Within transition-state theory on PBEsol with r2SCAN+rVV10's prefactor, a lone W adatom on the Sb-alloyed Cu(111) surface, with Sb in 25% of top-layer sites (remark: not checked against measurements; the adatom is metastable, as it's lower once it enters or rearranges the surface; functionals disagree on its spin; the added element's arrangement is assumed; the prefactor is assumed, and may be tenfold off) is found to have a rate per path of exchange with a surface atom (25 °C) of 0.056 s⁻¹, a rate per path of exchange with a surface atom (100 °C) of 34 s⁻¹, a rate per path of exchange with a surface atom (250 °C) of 50000 s⁻¹ and a rate per path of exchange with a surface atom (400 °C) of 2.9e+06 s⁻¹. Within transition-state theory on RPBE with r2SCAN+rVV10's prefactor, one adsorbed Hf atom on an Al(100) substrate (remark: the same calculation in r2SCAN+rVV10 missed its lab check on barriers; the prefactor is assumed, and may be tenfold off; only a scale, as the barrier is under 3 kT) is found to have a rate per path of exchange with a surface atom (400 °C) of 2e+11 s⁻¹.